Calculated properties

SnZn$_{2}$S$_{4}$ in I$\bar{4}$2m, no. 121, at 300 K; r2SCAN meta-GGA; median phonon MFP for thermal transport 150 nm; median group speed of heat-conducting phonon modes 2.4 km/s; median τ of heat-carrying phonons 58 ps
PrSr$_{2}$SbO$_{6}$ in P2$_{1}$/c, no. 14, at 600 K; r2SCAN meta-GGA; median phonon MFP for thermal transport 9.3 nm; median group speed of heat-conducting phonon modes 2.8 km/s; median τ of heat-carrying phonons 2.7 ps
olivine-type GaYCaO$_{4}$ in Pnma, no. 62, at 300 K; r2SCAN meta-GGA; median phonon MFP for thermal transport 73 nm; median group speed of heat-conducting phonon modes 3.4 km/s; median τ of heat-carrying phonons 18 ps
InGeSe in R$\bar{3}$m, no. 166, at 600 K; r2SCAN+rVV10; median phonon MFP for thermal transport 41 nm; median group speed of heat-conducting phonon modes 1.8 km/s; median τ of heat-carrying phonons 23 ps
SrHgO2 in R-3m, at 300 K; r2SCAN meta-GGA; median phonon MFP for thermal transport 76 nm; median group speed of heat-conducting phonon modes 2.1 km/s; median τ of heat-carrying phonons 38 ps
Cu2GaAlSe2S2 in C2, at 600 K; r2SCAN meta-GGA; median phonon MFP for thermal transport 75 nm; median group speed of heat-conducting phonon modes 2.6 km/s; median τ of heat-carrying phonons 23 ps
MnPS3 in R-3, at 300 K; r2SCAN+rVV10; median phonon MFP for thermal transport 46 nm; median group speed of heat-conducting phonon modes 3.2 km/s; median τ of heat-carrying phonons 13 ps
Pt$_{2}$KSe$_{3}$ in R$\bar{3}$m, no. 166, at 600 K; r2SCAN+rVV10; median phonon MFP for thermal transport 29 nm; median group speed of heat-conducting phonon modes 1.7 km/s; median τ of heat-carrying phonons 16 ps
Ni3Mo2O8(TeO3) in C2/m, at 300 K; r2SCAN+U; median phonon MFP for thermal transport 45 nm; median group speed of heat-conducting phonon modes 2.8 km/s; median τ of heat-carrying phonons 14 ps
InSrAsO in P6$_{3}$mc, no. 186, at 600 K; r2SCAN meta-GGA; median phonon MFP for thermal transport 12 nm; median group speed of heat-conducting phonon modes 2.1 km/s; median τ of heat-carrying phonons 5.6 ps
Cs2ReCl6 in Fm-3m, at 300 K; r2SCAN+rVV10; median phonon MFP for thermal transport 15 nm; median group speed of heat-conducting phonon modes 1.4 km/s; median τ of heat-carrying phonons 9.1 ps
NaTa3O8 in Ibam, at 300 K; r2SCAN meta-GGA; median phonon MFP for thermal transport 7.5 nm; median group speed of heat-conducting phonon modes 2.8 km/s; median τ of heat-carrying phonons 2.7 ps